rhombohedral Rb4HgP2 (R-3m), on the lattice of K4HgP2 by LDA => hole effective mass (harmonic mean over directions) 1.367 m_0